DFT results

pyrite-type stannic oxide by GLLB-SC => calculated Eg^dir 2.358 eV; vs measured: SnO2 (P42/mnm): band gap = 3.5 eV (n-type electrode)